Simulation summary

According to transition-state theory on r2SCAN+rVV10, bis(ethylcyclopentadienyl)ruthenium adsorbed on a full inhibitor layer of HCOOH (bound by HCOOH + OH* → CHO2* + H2O; 4.1 per nm²), less one molecule per cell, on amorphous SiO2 with 4.1 OH/nm² (1.45 nm² supercell) (remark: not checked against measurements; one patch of a glass that a learned potential made; the slab has a lower form; with estimated vibrations) has an Arrhenius activation energy for molecular desorption (250 °C) of 0.76 eV, a lg(A/s⁻¹) for desorption of the undissociated molecule, T = 250 °C of 18.2, a log10 k_des (k_des in s⁻¹) for desorption of the intact molecule at 150 °C of 9.1, a log10 k_des (k_des in s⁻¹) for desorption of the intact molecule at 250 °C of 10.9 and a log10 k_des (k_des in s⁻¹) for desorption of the intact molecule at 350 °C of 12.1.